Computed values

bare GaN(10-10), surface Ga atom (bonded to 4 N, and to Ga of the adsorbate; 1.1 Å below the adsorbate-free surface's top heavy atom) beside reacted GaMe3 (split into CH3Ga (on Ga and N) and 2 × CH3 (on Ga)), coverage 1.01 per nm² | HSE06 ΔSCF on r²SCAN+rVV10 geometries (remark: its lab check passed, but had no case like this; its calibration, in a metal, may not carry over; other products may be lower) | Ga 2p3/2 binding energy (referenced to the vacuum level of the adsorbate-free surface, calibrated to one measured line) 1121.67 eV
bare (110) face of GaAs, surface Ga atom (bonded to 3 As, and to N of the adsorbate; 0.2 Å below the adsorbate-free surface's top heavy atom) beside intact adsorbed Ta(NMe2)5, coverage 0.74 per nm² | r²SCAN ΔSCF on r²SCAN+rVV10 geometries (remark: its lab check passed, but had no case like this; its calibration, in a metal, may not carry over) | Ga 2p3/2 binding energy (referenced to the vacuum level of the adsorbate-free surface, calibrated to one measured line) 1121.65 eV
uncovered (111) face of platinum, Ga atom (in C2H6Ga; bonded to 2 C, and to 3 Pt of the surface) of the adsorbed product of the step GaMe3 → GaMe2* + Me*, coverage 0.94 per nm² | PBEsol ΔSCF on r²SCAN+rVV10 geometries (remark: its lab check passed, but had no case like this; the program warned about the relaxation's electronic state; its calibration, in a metal, may not carry over; the product may have lower forms) | EB(Ga 2p3/2) (EF = 0, calibrated to one experimental line) 1115.81 eV
bare (10-10) face of AlN, Ga atom (bonded to 3 C, and to N of the surface) of intact adsorbed GaEt3, coverage 1.08 per nm² | HSE06 ΔSCF on r²SCAN+rVV10 geometries (remark: its lab check passed, but had no case like this; its calibration, in a metal, may not carry over; at best metastable, as a reacted form is lower) | Ga 2p3/2 binding energy (referenced to the vacuum level of the adsorbate-free surface, calibrated to one measured line) 1121.79 eV
bare β-Ga2O3(010), surface Ga atom (bonded to 3 O, and to O of the adsorbate; level with the adsorbate-free surface's top heavy atom) beside the adsorbed product of the step H2O → OH* + H* (H2O dissociates at a bond to H), coverage 0.73 per nm² | HSE06 ΔSCF on r²SCAN+rVV10 geometries (remark: its lab check passed, but had no case like this; the surface is metastable, as it has a lower form; its calibration, in a metal, may not carry over; the product may have lower forms) | Ga 2p3/2 binding energy (referenced to the vacuum level of the adsorbate-free surface, calibrated to one measured line) 1123.40 eV
α-cristobalite SiO2(101) with 4.9 single silanols per nm², Ga atom (bonded to 4 Cl) of intact adsorbed Ga2Cl6, coverage 0.61 per nm² | PBEsol ΔSCF on r²SCAN+rVV10 geometries (remark: its lab check passed, but had no case like this; partly dissociated, with a bond stretched by over 18%; its calibration, in a metal, may not carry over) | Ga 2p3/2 binding energy (referenced to the vacuum level of the adsorbate-free surface, calibrated to one measured line) 1124.50 eV
uncovered (0001) face of cobalt, Ga atom (in C2H6Ga; bonded to 2 C, and to 3 Co of the surface) of the adsorbed product of the step GaMe3 → GaMe2* + Me*, coverage 1.19 per nm² | PBEsol ΔSCF on r²SCAN+rVV10 geometries (remark: its lab check passed, but had no case like this; its calibration, in a metal, may not carry over; the product may have lower forms) | EB(Ga 2p3/2) (EF = 0, calibrated to one experimental line) 1116.09 eV
amorphous InGaZnO4 surface at a coverage of 6.9 OH per nm², surface Ga atom (bonded to 3 O, and to N of the adsorbate; 1.4 Å below the adsorbate-free surface's top heavy atom) beside the adsorbed product of the step O-H* + O-Hf(NEtMe)3* → (O)2Hf(NEtMe)2* + HNEtMe (earlier: Hf(NEtMe)4 binds at O-H and loses NEtMe as HNEtMe), coverage 0.86 per nm² | r²SCAN ΔSCF on r²SCAN+rVV10 geometries (remark: its lab check passed, but had no case like this; one small patch, and a learned potential made the glass; the surface is metastable, as it has a lower form; its calibration, in a metal, may not carry over; the product may have lower forms) | Ga 2p3/2 binding energy (referenced to the vacuum level of the adsorbate-free surface, calibrated to one measured line) 1122.69 eV